TiNiGe2 (space group Pmn21), (100) surface, 3.9 Å film; DFT-PBEsol; work function 4.54 eV
2H-tin disulfide (space group P-3m1), freestanding sheet, 2 layers; r2SCAN+D3(BJ)-ATM; cleavage energy 0.23 J/m2
HfPtS2Se2 (space group Imm2), (110) surface, 5.3 Å film; BLYP; ionization energy 5.31 eV
triclinic LaMnFeIr2As12 (space group P-1); PET-OMat-S (machine-learned potential); volume 18.1 Å³/atom
rutile germania(100) surface, 4.5 Å film; WC; electron affinity 6.16 eV
trigonal lanthanum yttrium oxide(11-20) surface (space group P3m1), 3.8 Å film; HSE06@PBE; ionization energy 5.61 eV
monoclinic ZrO2 (space group P21/c), (001) surface, 5.2 Å film; HSE06@PBE; electron affinity 2.43 eV; vs measured: ZrO2 (phase not stated): electron affinity = 2.5 eV
hexagonal LaNiSnH2 (space group P63/mmc); DFT-PBE; density of states within about 0.2 eV of the Fermi level 0.380 states/eV per atom
rhombohedral TiSn3S4Se4 (space group R3m); DFT-PBEsol; density 4.939 g/cm³; mean distance to the nearest neighbour 2.538 Å; lattice constant a 7.483 Å; mean distance from Se to its 4 nearest neighbours 2.873 Å
orthorhombic CaAg(001) surface (space group Cmcm), 18.3 Å film; DFT-r2SCAN; surface energy 0.73 J/m2
trigonal Mg4S2SeTe(11-20) surface (space group P3m1), 4.2 Å film; DFT-HSE06; electron affinity 2.83 eV
rhombohedral Si2CGe(11-20) surface (space group R3m), 3.5 Å film; DFT-PBE; mean distance to the nearest neighbour 1.945 Å; distance between the film's outermost nuclei 2.954 Å; shortest distance between two atoms 1.781 Å
tetragonal PtNiCuAl3(110) surface (space group P4mm), 8.4 Å film; DFT-PBEsol; calculated band gap 0.00 eV
orthorhombic TiVO4 (space group Pmn21), chlorine atom occupying an oxygen lattice site (Cl(O)) (next to 1 Ti and 2 V), 6.25% Cl; DFT (LDA); lattice constant a 2.856 Å; lattice constant b 9.279 Å; lattice constant c 4.659 Å; mean distance from the doped site to its 3 nearest neighbours 2.330 Å; change in volume per atom 4.936 %
rhombohedral Li2NbBiO6 (space group R-3); MACE-MPA-0+D3(BJ) (machine-learned potential) (remark: without LO-TO splitting); top optical phonon 730 cm-1
antifluorite magnesium stannide(111) surface, 15.6 Å film; DFT-r2SCAN; electron affinity 2.88 eV